{"formula": "BaSrMgTeO6", "sg": "F-43m, No. 216", "xc": "SevenNet-0 (machine-learned potential)", "enthalpy of formation [eV per atom]": -2.32}
{"formula": "Cd8S2Se3Te3", "sg": "Pmm2, No. 25", "xc": "SevenNet-0 (machine-learned potential)", "enthalpy of formation [eV per atom]": -0.45}
{"formula": "InBN2", "sg": "R3m, No. 160", "xc": "PET-OMAD-S (machine-learned potential)", "enthalpy of formation [eV per atom]": 0.04}
{"formula": "Nb-Mo compound Nb5Mo3", "sg": "R32, No. 155", "xc": "PET-OMat-S (machine-learned potential)", "enthalpy of formation [eV per atom]": 0.08}
{"formula": "HfCo2PtSi4", "sg": "Pm", "xc": "DFT (PBEsol)", "remark": "doubtful: it includes the strain energy of another functional's geometry", "enthalpy of formation [eV per atom]": -0.52}
{"formula": "calcium lanthanum hafnium oxide (CaLa2HfO6)", "sg": "P21/c, No. 14", "xc": "MACE-MPA-0 (machine-learned potential)", "enthalpy of formation [eV per atom]": -3.59}
{"formula": "GaVCGe", "sg": "P3m1, No. 156", "xc": "PET-OMat-S (machine-learned potential)", "enthalpy of formation [eV per atom]": 0.58}
{"formula": "LiHg2Si2", "sg": "P4/mbm", "xc": "PW91", "enthalpy of formation [eV per atom]": 0.21}
{"formula": "silver cadmium titanium oxide (Ag2CdTiO4)", "sg": "P-3m1, No. 164", "xc": "DFT (PBEsol)", "enthalpy of formation [eV per atom]": -1.21}
{"formula": "Ni-Cu compound NiCu", "sg": "P4/nmm, No. 129", "xc": "optB88-vdW", "remark": "doubtful: it includes the strain energy of another functional's geometry", "enthalpy of formation [eV per atom]": 0.02}
{"formula": "CaBaZr2O6", "sg": "P4/mmm", "xc": "DFT (PBEsol)", "enthalpy of formation [eV per atom]": -3.31}
{"formula": "vanadium copper arsenide (V4CuAs)", "sg": "P4/mcc, No. 124", "xc": "DFT (PBE)", "enthalpy of formation [eV per atom]": 0.00}
{"formula": "magnesium cadmium zinc oxide (Mg3CdZn4O8)", "sg": "Pm, No. 6", "xc": "DFT (PBE)", "enthalpy of formation [eV per atom]": -1.84}
{"formula": "ZnGeN2", "sg": "R3m", "xc": "PBE+D3", "enthalpy of formation [eV per atom]": -0.11}
{"formula": "HfTeF2", "sg": "P4/mmm", "xc": "PET-MAD-S 1.6 (machine-learned potential)", "enthalpy of formation [eV per atom]": -2.67}
{"formula": "lead germanide (PbGe9)", "sg": "R3m, No. 160", "xc": "DFT-LDA", "enthalpy of formation [eV per atom]": 0.09}
{"formula": "barium germanide (BaGe4)", "sg": "I4/mmm, No. 139", "xc": "DFT (PBE)", "enthalpy of formation [eV per atom]": -0.25}
{"formula": "AgGaTe2", "sg": "R3m", "xc": "optB88-vdW", "enthalpy of formation [eV per atom]": -0.05, "measured": "AgGaTe2 (I-42d): formation enthalpy -140.2 kJ/mol"}
{"formula": "Pb2SSe", "sg": "R-3m, No. 166", "xc": "revPBE", "enthalpy of formation [eV per atom]": -0.61}
{"formula": "TaMoSe3Te", "sg": "P3m1, No. 156", "xc": "r2SCAN+rVV10", "remark": "doubtful: it includes the strain energy of another functional's geometry", "enthalpy of formation [eV per atom]": -0.70}
{"formula": "Li2SnTeO6", "sg": "R3, No. 146", "xc": "revTPSS", "remark": "doubtful: it includes the strain energy of another functional's geometry", "enthalpy of formation [eV per atom]": -1.62}
{"formula": "SrCaHf2O6", "sg": "P4/mmm", "xc": "PBE+rVV10L", "remark": "doubtful: it includes the strain energy of another functional's geometry", "enthalpy of formation [eV per atom]": -3.39}
{"formula": "tantalum vanadium nitride (TaVN2)", "sg": "P-6, No. 174", "xc": "MACE-MPA-0 (machine-learned potential)", "enthalpy of formation [eV per atom]": -0.86}
{"formula": "cubic HfO2", "sg": "Fm-3m, No. 225", "xc": "r2SCAN+rVV10", "remark": "doubtful: it includes the strain energy of another functional's geometry", "enthalpy of formation [eV per atom]": -3.92, "measured": "HfO2 (phase not stated): formation enthalpy -271.5 kcal/mol (298 K)"}